hexagonal La2O3 (P-3m1), Ce on La's site by HSE06 => distance from the Ce atom to its nearest neighbour, O (charge +1) 2.27 Å, displacement of the Ce atom from the lattice site (charge +1) 0.01 Å, distance from the Ce atom to its nearest neighbour, O (charge 0) 2.35 Å, displacement of the Ce atom from the lattice site (charge 0) 0.00 Å, distance from the Ce atom to its nearest neighbour, O (charge -1) 2.33 Å, displacement of the Ce atom from the lattice site (charge -1) 0.09 Å
alpha-quartz silica (No. 154), $\mathrm{Ce_{Si}}$ center by DD-RSH-CAM => distance from the Ce atom to its nearest neighbour, O (charge -1) 2.16 Å, displacement of the Ce atom from the lattice site (charge -1) 0.33 Å, distance from the Ce atom to its nearest neighbour, O (charge -3) 2.17 Å, displacement of the Ce atom from the lattice site (charge -3) 0.45 Å
ferroelectric orthorhombic zirconia, $\mathrm{Ce_{Zr}}$ center by r2SCAN (remark: this charge state isn't settled) => distance from the Ce atom to its nearest neighbour, O (charge -3) 2.23 Å, displacement of the Ce atom from the lattice site (charge -3) 0.21 Å
rutile GeO2 (P42/mnm), Ce on Ge's site by HSE06 => distance from the Ce atom to its nearest neighbour, O (charge 0) 2.08 Å, displacement of the Ce atom from the lattice site (charge 0) 0.23 Å
HZO (HfZrO$_{4}$) (No. 4), $\mathrm{Ce_{Zr}}$ center, ordered phase of the alloy by HSE06 (remark: this charge state isn't settled) => distance from the Ce atom to its nearest neighbour, O (charge +2) 2.09 Å, displacement of the Ce atom from the lattice site (charge +2) 0.16 Å, distance from the Ce atom to its nearest neighbour, O (charge 0) 2.10 Å, displacement of the Ce atom from the lattice site (charge 0) 0.09 Å, distance from the Ce atom to its nearest neighbour, O (charge -1) 2.21 Å, displacement of the Ce atom from the lattice site (charge -1) 0.11 Å
m-hafnium oxide, $\mathrm{Ce_{Hf}}$ center by HSE06 (remark: this charge state isn't settled) => distance from the Ce atom to its nearest neighbour, O (charge +2) 2.11 Å, displacement of the Ce atom from the lattice site (charge +2) 0.20 Å, distance from the Ce atom to its nearest neighbour, O (charge 0) 2.13 Å, displacement of the Ce atom from the lattice site (charge 0) 0.06 Å, distance from the Ce atom to its nearest neighbour, O (charge -1) 2.21 Å, displacement of the Ce atom from the lattice site (charge -1) 0.09 Å
ferroelectric lithium niobate (No. 161), $\mathrm{Ce_{Li}}$ center by r2SCAN (remark: this charge state isn't settled) => distance from the Ce atom to its nearest neighbour, O (charge +3) 2.15 Å, displacement of the Ce atom from the lattice site (charge +3) 0.44 Å, distance from the Ce atom to its nearest neighbour, O (charge +2) 2.23 Å, displacement of the Ce atom from the lattice site (charge +2) 0.57 Å, distance from the Ce atom to its nearest neighbour, O (charge +1) 2.20 Å, displacement of the Ce atom from the lattice site (charge +1) 0.67 Å
rutile titanium dioxide (No. 136), $\mathrm{Ce_{Ti}}$ center by HSE06 => distance from the Ce atom to its nearest neighbour, O (charge +2) 2.06 Å, displacement of the Ce atom from the lattice site (charge +2) 0.57 Å, distance from the Ce atom to its nearest neighbour, O (charge 0) 2.14 Å, displacement of the Ce atom from the lattice site (charge 0) 0.16 Å